DFT results

Antimony substituting for nitrogen ($\mathrm{Sb_{N}}$) in wurtzite aluminum nitride (charge +1, spin 1/2, about C3v symmetry, nucleus: Al with 3 N at 1.86 to 1.87 Å and 1 Sb at 2.39 Å, 2.39 Å from the atom with the most spin, mean of 3 alike) was studied in HSE06 hybrid DFT, where its ²⁷Al nuclear quadrupole coupling constant (NQCC) equals 7.00 MHz, its quadrupolar asymmetry parameter η$_{Q}$ equals 0.48, its spin-up minus spin-down electron count in the atom's Voronoi cell equals 0.018 electrons, its p contribution to the site's PAW-sphere spin magnetisation equals 0.002 electrons and its N$_{d}$↑ − N$_{d}$↓ in the atom's PAW sphere equals 0.003 electrons.

Ge on Al's site next to Mg on Al's site in alpha-Al2O3 (space group R-3c) (charge -1, spin 1/2, about C3 symmetry, nucleus: Al with 6 O at 1.84 to 1.99 Å, 3.5 Å from the atom with the most spin, mean of 3 alike) was studied in DD-PBE0 on HSE06 geometries (remark: this charge is never the stable one), where its ²⁷Al nuclear quadrupole coupling constant (NQCC) equals 2.31 MHz and its spin-up minus spin-down electron count in the atom's Voronoi cell equals 0.002 electrons.